{"formula": "thermal ALD of CuAl2 on Al/Cu-terminated θ-CuAl2(101) from [Cu(iPr-amd)]2, then AlCl3, then H2", "case": "doses: 10 Pa for 2 s then 100 Pa for 10 s then 100 Pa for 10 s, with 5 s purges, iPr-amd: N,N'-diisopropylacetamidinate", "xc": "a mean-field microkinetic model on RPBE//rev-vdW-DF2 (worse than guessing on published processes)", "remark": "this model missed its lab check; growth from the precursor alone may be false; the precursor already loosens a ligand as it lands; the model has no sink for the precursor's carbon, so any that stays limits growth; saturation is unsure, as dense layers rebuild the surface; no growth of CuAl2, with solid C favoured; that may be false, as this functional puts deposition too far uphill; not yet steady", "net Al deposition per ALD cycle at 100 °C [atoms/nm²]": 0.00, "net Cu deposition per ALD cycle at 100 °C [atoms/nm²]": 0.013}
{"formula": "three-pulse thermal ALD process for Ni2Al3 with Ni(CO)4 first, AlI3 second and H2 third on Al-terminated Ni2Al3(10-11)", "case": "doses: 10 Pa for 2 s then 100 Pa for 10 s then 100 Pa for 10 s, with 5 s purges", "xc": "a mean-field microkinetic model on rev-vdW-DF2 (worse than guessing on published processes)", "remark": "this model missed its lab check; growth from the precursor alone may be false; the model has no sink for the precursor's carbon, so any that stays limits growth; unlimited, CVD-like growth from an endless supply of gas, off the film's composition, with solid C favoured; not yet steady", "net Al deposition per ALD cycle at 200 °C [atoms/nm²]": 0.00, "net Ni deposition per ALD cycle at 200 °C [atoms/nm²]": 280}
{"formula": "thermal ALD of CuAl on Al/Cu-terminated η2-CuAl(001) (axes b < c < a) from Cu(P(CH3)3)(acac), then Al(CH3)3, then H2", "case": "doses: 10 Pa for 2 s then 100 Pa for 10 s then 100 Pa for 10 s, with 5 s purges, acac: acetylacetonate", "xc": "a mean-field microkinetic model on optB88-vdW//rev-vdW-DF2 (worse than guessing on published processes)", "remark": "this model missed its lab check; growth from the precursor alone may be false; the model has no sink for the precursor's carbon, so any that stays limits growth; saturation is unsure, as dense layers rebuild the surface; the cycles deposit an excess of the co-reactant's metal, with solid Al2O3 favoured; the co-reactant alone keeps depositing its own metal; not yet steady", "net Al deposition per ALD cycle at 400 °C [atoms/nm²]": 2.9, "net Cu deposition per ALD cycle at 400 °C [atoms/nm²]": 0.00}
{"formula": "thermal ALD of RuAl on Al/Ru-terminated RuAl(110) from Ru(Me-amd)2(CO)2, then Al(CH3)3", "case": "doses: 10 Pa for 2 s then 100 Pa for 10 s, with 5 s purges, Me-amd: N,N'-dimethylacetamidinate", "xc": "a mean-field microkinetic model on rev-vdW-DF2 (worse than guessing on published processes)", "remark": "this model missed its lab check; the precursor already loosens a ligand as it lands; the model has no sink for the precursor's carbon, so any that stays limits growth; the cycles deposit an excess of the co-reactant's metal, with solid C favoured; the co-reactant alone keeps depositing its own metal", "net Al deposition per ALD cycle at 400 °C [atoms/nm²]": 24, "net Ru deposition per ALD cycle at 400 °C [atoms/nm²]": 0.00}